Simulation summary

crystal & symmetry & system & functional & remark & result \\
\hline
gaseous WHF4 & - & - & PBE0-D3(BJ) & - & μ 0.23 D; orbital energy of the HOMO -7.00 eV; computed energy difference between the LUMO and the HOMO 3.36 eV; ZPE correction to the electronic energy 42.1 kJ/mol; standard molar entropy S°_m(298 K) 348 J/(mol K); ω of the strongest IR band (harmonic) 654 cm^-1 \\
α-quartz GeO2 & P3121 & vacancy of O next to interstitial H, charge 0, spin 1/2, about C1 symmetry, nucleus: O with 2 Ge at 1.72 to 1.81 Å, 1.81 Å from the atom with the most spin & DFT-HSE06 & this charge is never the stable one & spin-up minus spin-down p occupation in the atom's PAW sphere 0.054 electrons \\
few-layer MoS₂ (N = 4, stacking order AbA BcB CbC BaB) & - & sites labeled bottom to top, uppercase for anions and lowercase for cations & r²SCAN+rVV10 & not checked against measurements & layer-projected weight of the conduction band minimum (CBM) on layer 1 from the bottom 100 %; layer-projected weight of the conduction band minimum (CBM) on layer 2 from the bottom 0.00 %; layer-projected weight of the conduction band minimum (CBM) on layer 3 from the bottom 0.00 %; layer-projected weight of the conduction band minimum (CBM) on layer 4 from the bottom 0.00 % \\
SiO2 on Si(001) (model 3) & - & Si dangling bond (backed by three Si, a centre of the Pb family) near the interface, 0.9 Å into the Si from interface 1 & DFT-HSE06 & one site in one model; one charge is only metastable; this method failed its lab check & Et − Ev (+1/0), Si -0.01 eV; separation of the Si conduction-band bottom from the +1/0 charge-state transition level, E_CBM − ε 1.14 eV; Fermi level above the amorphous SiO₂ VBM at which charge states +1 and 0 have equal formation energy 3.41 eV; Ec − E(+1/0), amorphous SiO₂ 4.06 eV \\
adsorbate-free Ir(111) & - & surface Ir atom (bonded to 9 Ir, and to I of the adsorbate; level with the adsorbate-free surface's top heavy atom; one of 6 alike) beside reacted SiH2I2 (split into SiH (on Ir), H (on Ir) and 2 × I (on Ir)), adsorption density 0.98 nm⁻² & r²SCAN ΔSCF on r²SCAN+rVV10 geometries & its lab check passed, but had no case like this; other products may be lower & BE(Ir 4f7/2) relative to the Fermi edge with single-line experimental calibration 60.44 eV; Ir 4f7/2 chemical shift referenced to the substrate's own Ir 4f7/2 line -0.37 eV; initial-state contribution to the substrate-referenced iridium 4f7/2 binding-energy shift -0.39 eV; Ir 4f7/2 XPS shift due to final-state effects, measured from the substrate's own peak 0.02 eV \\
gas-phase reaction AsH3 → AsH + H2 & - & - & r²SCAN-D4//PBE0-D3(BJ) & not checked against measurements & enthalpy change of the reaction at 298 K 165.5 kJ/mol \\
two-atom system of uncharged Mo and W in free space & - & head-on approach along the lowest potential curve found, at the stated c.m. energy & scalar-relativistic ωB97M-V & not checked against measurements; lacks spin-orbit coupling, which matters here & r_min at 1 eV 1.672 Å; r_min at 3 eV 1.618 Å; r_min at 10 eV 1.507 Å; r_min at 30 eV 1.355 Å; r_min at 100 eV 1.145 Å \\
a-InGaZnO₄ (cooling rate 3 K/ps) & - & O atom (bonded to 2 Ga and 1 Zn; 2.64 Å from the defect) at an O vacancy holding one H (charge -1; as H on metal; the missing O was bonded to 2 In and 1 Ga; nearest metals Ga at 1.5 Å, In at 1.8 Å, In at 2.3 Å, Zn at 3.1 Å and Zn at 3.2 Å) & DFT-r2SCAN & not checked against measurements; a learned potential made the glass; it may ionize in a larger cell; metals trap two of the electrons, and in HSE06 such forms are almost never as stable as charge +1; without the cell's charged background, about 0.2 eV higher per unit of positive charge; with the core hole its sign may differ & O 1s binding energy shift without final-state effects, relative to the O average in the defect-free film 0.00 eV; initial-state O 1s core-level shift (CLS) from the same atom's binding energy in the pristine structure -0.12 eV \\
reaction OH* → H* + O* on NbSi2(10-12) & - & - & non-spin-polarized r²SCAN+rVV10//rev-vdW-DF2 & the same calculation in rev-vdW-DF2 missed its lab check; these minima needn't be the lowest & forward reaction barrier relative to the local minimum directly before the TS 0.934 eV; barrier of the reverse reaction from the nearest minimum on the product side of the transition state 0.939 eV \\
single Rh atom on a freestanding h-BN monolayer with a tetravacancy made by removing one boron atom and its three nearest neighbours & - & adatom binding site, substrate supercell of 68 atoms & r²SCAN+rVV10 & - & HOMO energy relative to the vacuum level on the atom's side -4.54 eV; lowest unoccupied eigenvalue aligned to the electrostatic vacuum potential on the atom's side -3.55 eV \\
CdCu₂ Laves phase & P6₃/mmc, no. 194 & - & PBEsol + Boltzmann transport & the same calculation in r2SCAN missed its lab check & phonon-limited electrical resistivity along a at 373 K 7.96 μΩ cm; electrical resistivity due to phonon scattering at 373 K, current along c 10.2 μΩ cm; direction-averaged phonon-limited resistivity at 373 K 8.60 μΩ cm \\
N_i at the (011) twin in C54 TiSi₂ & - & most stable site, one solute atom per 1.13 nm², with a the shortest axis and c the longest & DFT-r2SCAN & - & distance between the nitrogen solute and its closest silicon neighbor 1.72 Å; distance between the nitrogen solute and its closest titanium neighbor 1.91 Å; atoms-in-molecules (AIM) charge of the N solute atom -2.19 e; Voronoi cell volume of the N solute 9.8 Å^3 \\
dissociation of gaseous CdBr into Cd and Br atoms & - & - & r²SCAN-D4//ωB97X-D3(BJ) & not checked against measurements & bond dissociation energy at 0 K 1.72 eV \\
gaseous SeCl(NMe2) & - & name: chloro(dimethylamido)selenium & binary-encounter-Bethe (BEB) theory on Hartree-Fock orbitals with an ωB97M-V threshold & not checked against measurements & total ionisation cross section σ_ion for 10 eV electrons 0.285 Å²; total ionisation cross section σ_ion for 12 eV electrons 0.880 Å²; total ionisation cross section σ_ion for 15 eV electrons 2.37 Å²; total ionisation cross section σ_ion for 20 eV electrons 5.57 Å²; total ionisation cross section σ_ion for 30 eV electrons 10.1 Å²; total ionisation cross section σ_ion for 50 eV electrons 13.8 Å² \\
the reaction CH3CH* → CH3C* + H* on Pt(111) & - & - & harmonic transition-state theory on rev-vdW-DF2 & this method missed its lab check on barriers & log10 k_fwd (s⁻¹) at 200 °C 11.5; log10 k_fwd (s⁻¹) at 300 °C 11.7; log10 k_fwd (s⁻¹) at 400 °C 11.9; log10 kb (s⁻¹ per site, unit coverages) at 300 °C 3.4 \\
TaN & P-6m2 & free-standing 0.43 nm thick (0001) film, 3 atomic layers, both faces Ta-terminated & PBEsol on rescaled r²SCAN geometries & functionals differ widely on its moments & maximum atomic magnetic moment 0.00 μB \\